Computed values

solid Cr(C7H5F3)(CO)3 (C7H5F3 has SMILES FC(F)(F)c1ccccc1), molecular crystal, space group P21/c, 4 formula units per primitive cell
functional: rev-vdW-DF2
remark: this method missed its lab check on differences between like compounds; melting and decomposition are ignored; this method overstates metal-organics' vapor pressures, on average over tenfold; a free molecule wasn't fully relaxed; a very soft mode may overstate the entropy and pressure; this functional's sublimation energies depend on the pseudopotentials
log10 of the vapor pressure in Pa at 25 °C: 0.1
log10 of the vapor pressure in Pa at 75 °C: 2.5
log10 of the vapor pressure in Pa at 125 °C: 4.3
sublimation temperature at 1 Torr vapor pressure: 339 K

solid Ti2(iPr-amd)2Cl6, crystal of discrete molecules packed in P21/c, 2 f.u. in the primitive cell
functional: PBE0-D4//rev-vdW-DF2
remark: the same calculation in rev-vdW-DF2 missed its lab check on differences between like compounds; melting and decomposition are ignored; this method overstates metal-organics' vapor pressures, on average over tenfold
log10 of the vapor pressure in Pa at 25 °C: 0.2
log10 of the vapor pressure in Pa at 75 °C: 2.7
log10 of the vapor pressure in Pa at 125 °C: 4.5
log10 of the vapor pressure in Pa at 175 °C: 6.0
sublimation temperature at 1 Torr vapor pressure: 336 K

solid Cr(C8H10O2)(CO)3 (C8H10O2 has SMILES COc1cccc(OC)c1), orthorhombic molecular crystal, Pnma (No. 62), Z = 8
functional: rev-vdW-DF2
remark: this method missed its lab check on differences between like compounds; melting and decomposition are ignored; this method overstates metal-organics' vapor pressures, on average over tenfold; the volume may be wrong, to judge by measurements; this functional's sublimation energies depend on the pseudopotentials
log10 of the vapor pressure in Pa at 25 °C: -3.8
log10 of the vapor pressure in Pa at 100 °C: 0.3
log10 of the vapor pressure in Pa at 150 °C: 2.2
log10 of the vapor pressure in Pa at 200 °C: 3.8
sublimation temperature at 1 Torr vapor pressure: 420 K

HgI2(cr), layered P42/nmc structure, 2 f.u. per primitive cell
functional: rev-vdW-DF2
remark: this method missed its lab check on differences between like compounds; melting and decomposition are ignored; the volume may be wrong, to judge by measurements; this functional's sublimation energies depend on the pseudopotentials
log10 of the vapor pressure in Pa at 25 °C: -2.0
log10 of the vapor pressure in Pa at 100 °C: 1.0
log10 of the vapor pressure in Pa at 150 °C: 2.4
log10 of the vapor pressure in Pa at 200 °C: 3.5
sublimation temperature at 1 Torr vapor pressure: 413 K

solid Fe2(C3H6Se2)(CO)6 (C3H6Se2 has SMILES [Se-]CCC[Se-]), molecular crystal, space group P21, 2 formula units per primitive cell, an ordered model of a disordered crystal
functional: r²SCAN-D4//rev-vdW-DF2
remark: the same calculation in rev-vdW-DF2 missed its lab check on differences between like compounds; melting and decomposition are ignored; this method overstates metal-organics' vapor pressures, on average over tenfold
log10 of the vapor pressure in Pa at 25 °C: -0.1
log10 of the vapor pressure in Pa at 75 °C: 2.3
log10 of the vapor pressure in Pa at 125 °C: 4.2
sublimation temperature at 1 Torr vapor pressure: 343 K

solid Mn(C14H23)2 (C14H23 has SMILES CC(C)c1cc(C(C)C)c(C(C)C)[cH-]1), molecular crystal, space group P-1, Z = 1 in the primitive cell
functional: rev-vdW-DF2
remark: this method missed its lab check on differences between like compounds; melting and decomposition are ignored; this method overstates metal-organics' vapor pressures, on average over tenfold; this functional's sublimation energies depend on the pseudopotentials
log10 of the vapor pressure in Pa at 25 °C: -7.7
log10 of the vapor pressure in Pa at 150 °C: -0.1
log10 of the vapor pressure in Pa at 200 °C: 1.8
log10 of the vapor pressure in Pa at 250 °C: 3.3
sublimation temperature at 1 Torr vapor pressure: 483 K

solid Ti(C4H12AsClN2)(NMe2)Cl3 (C4H12AsClN2 has SMILES CN(C)[As](Cl)N(C)C), molecular crystal, space group P21/c, 4 formula units per primitive cell
functional: PBE0-D4//rev-vdW-DF2
remark: the same calculation in rev-vdW-DF2 missed its lab check on differences between like compounds; melting and decomposition are ignored; this method overstates metal-organics' vapor pressures, on average over tenfold
log10 of the vapor pressure in Pa at 25 °C: -3.0
log10 of the vapor pressure in Pa at 125 °C: 1.9
log10 of the vapor pressure in Pa at 175 °C: 3.5
log10 of the vapor pressure in Pa at 225 °C: 4.8
sublimation temperature at 1 Torr vapor pressure: 403 K

solid AlCe(OtBu)7, molecular crystal, space group R3, 1 formula unit per primitive cell
functional: rev-vdW-DF2
remark: this method missed its lab check on differences between like compounds; melting and decomposition are ignored; this method overstates metal-organics' vapor pressures, on average over tenfold; this functional's sublimation energies depend on the pseudopotentials
log10 of the vapor pressure in Pa at 25 °C: -8.2
log10 of the vapor pressure in Pa at 175 °C: 0.7
log10 of the vapor pressure in Pa at 225 °C: 2.4
log10 of the vapor pressure in Pa at 275 °C: 3.8
sublimation temperature at 1 Torr vapor pressure: 490 K